single Li atom on freestanding pristine monolayer HfS2 in the 1T phase, at the relaxed adatom position; r²SCAN+rVV10 (remark: the spin state depends on the k-mesh); Hirshfeld magnetic moment of Li 0.00 μB; total spin magnetic moment 1 μB